{"compound": "tetragonal SSiY2", "space_group": "I41/amd", "method": "HISS", "density of states within about 0.4 eV of the Fermi level [states/eV per atom]": 0.123, "shear modulus (Hill average) [GPa]": 58.37, "Young's modulus (Hill average) [GPa]": 140.7, "elastic constant C11 [GPa]": 197.5, "elastic constant C12 [GPa]": 25.22, "elastic constant C13 [GPa]": 23.47}
{"compound": "Ge4SSe3", "space_group": "Pc", "system": "neutral Se-on-S antisite, 32-atom cell, from the pure elements", "method": "rVV10", "formation energy [eV]": 0.3}
{"compound": "Ba2S3Y", "system": "(010) film, roughly 13 angstroms thick, using the ordered phase's crystallographic axes, outermost sulfur atoms replaced by selenium", "method": "DFT (r2SCAN)", "work function [eV]": 2.6}
{"compound": "trigonal Mg2Pd3Sn", "space_group": "P-3m1", "system": "(10-10) surface, 11.7 Å thick film", "method": "AM05", "remark": "doubtful: it includes the strain energy of another functional's geometry", "surface energy [J/m²]": 1.4}